Computed values

Calculations on Pd_6 on Si(111) terminated with 1 ML CH₃, counted as one CH₃ per top Si atom (lowest form found, unreacted with the surface) with r2SCAN+rVV10 (remark: this method missed its lab check; may include a change of the surface itself; an atom lies within the surface; includes the cost of raising sunken adatoms to the surface; rests on an intact structure that is metastable against reacting with the surface) yield an average adatom–adatom binding energy per atom of the cluster, isolated-adatom reference (positive = attractive) of -1.03 eV and a ΔE for detaching one adatom to infinite separation on the surface of -0.65 eV. Calculations on the reaction [C2H5O]* + Mo(CO)6 → [C2H5O]Mo(CO)5* + CO at a full inhibitor layer of ethanol (bound by EtOH + OH* → C2H5O* + H2O; 5.4 per nm²), less one molecule per cell, on a-Al₂O₃ with a surface OH coverage of 7.2 per nm² (1.11 nm² cell, gas at 10 Pa) with transition-state theory on r2SCAN+rVV10 (remark: not checked against measurements; one patch of a glass that a learned potential made; the slab has a lower form; with estimated vibrations) yield a log10(r_net / s⁻¹) per site at 150 °C, competing reactions neglected of -14.1, a log10(r_net / s⁻¹) per site at 250 °C, competing reactions neglected of -11.4 and a log10(r_net / s⁻¹) per site at 350 °C, competing reactions neglected of -9.6.